{"compound": "F6GaTl", "space_group": "R-3, #148", "method": "r²SCAN", "total magnetic moment per atom [μB per atom]": 0.00}
{"compound": "BeMg3S4", "space_group": "R3m, #160", "method": "HSE06", "a-axis lattice thermal conductivity at 300 K (BTE, HSE06) [W/mK]": 2.38, "b-axis lattice thermal conductivity at 300 K (HSE06, phonon BTE) [W/mK]": 2.38, "HSE06 κph(300 K) along the crystallographic c axis from the Peierls–Boltzmann equation [W/mK]": 2.49, "Λ50 at 300 K (phonon BTE, HSE06) [nm]": 7.6, "κL,avg (300 K, isotopically pure, BTE, HSE06) [W/mK]": 2.43, "Γ_4ph/Γ_total of heat-carrying modes (300 K, BTE, HSE06) [%]": 18.9}
{"compound": "La2BeO4", "space_group": "P21/c", "method": "r²SCAN", "static relative permittivity": 28.9}
{"compound": "AlNSi2Zr5", "space_group": "C2/c, #15", "method": "r²SCAN", "calculated bandgap [eV]": 0.00}
{"compound": "NaSbSeS", "space_group": "Cc", "system": "(110) surface", "method": "r2SCAN+rVV10", "surface energy σ [J/m^2]": 0.28}
{"compound": "La2SnTe", "space_group": "P4/mmm, #123", "method": "r²SCAN", "calculated bandgap [eV]": 0.00}
{"compound": "Cd8SeTe7", "space_group": "F-43m, #216", "method": "r2SCAN+rVV10", "total magnetic moment per atom [μB per atom]": 0.00}
{"compound": "As8Ba2Ce3RaSrTh", "space_group": "C2/m, #12", "system": "temperature: 600, bands: hse06, carriers: holes, doping: 19", "method": "perturbation theory (r2SCAN)", "ε∞ (AMSET input)": 13.6}